First-principles data

formula & space group & method & result \\
\hline
Mn₂TeO₆ & P3̄1c, No. 163 & PBE & largest atomic magnetic moment 4.07 μ_B; net magnetization 0.00 T; lowest energy among non-FM spin configurations, referenced to FM -34 meV per magnetic atom \\
CsLaCl₃ & Pm3̄m, No. 221 & r2SCAN & D_calc 3.49 g/cm^3; E_hull (compound itself excluded from the hull) 155 meV atom⁻¹; cohesive energy 3.98 eV atom⁻¹; Fermi-level density of states 0.63 per eV per atom \\
Sr2FeRuO6 & I4/m & r2SCAN+U & magnetic moment 0.0 Bohr magnetons per atom \\
Cu₂ThSe₄ & Cccm, No. 66 & HSE06 & calculated energy gap 0.0 eV \\
PaUV & P6₃/mmc, No. 194 & PBE & magnetic moment 0.0 Bohr magnetons per atom \\
Ni6AlP2 & P-62m & r2SCAN & magnetic moment 0.0 Bohr magnetons per atom \\
Hg₂SiTe₄ & I4̄, No. 82 & r2SCAN+rVV10 & magnetic moment 0.0 Bohr magnetons per atom \\
RbCr₂SbTe₂ & P6̄m2, No. 187 & r2SCAN+rVV10 & largest atomic magnetic moment 3.34 μ_B; net magnetization 0.00 T; modulus of the electron spin polarization P(E_F) 0.0 %; lowest energy among non-FM spin configurations, referenced to FM -60 meV per magnetic atom \\
CoHBO₃ & P1̄, No. 2 & r2SCAN & D_calc 3.63 g/cm^3; cohesive energy 5.31 eV atom⁻¹ \\
TaMoOsP₂ & P6₃mc, No. 186 & PBE & average volume per atom 15 Å³ per atom \\
MgH(BH₄) & I2₁2₁2₁, No. 24 & r2SCAN & ΔH_f -0.2 eV atom⁻¹ \\
LiUCu2P2 & P-3m1 & PBE & calculated energy gap 0.0 eV \\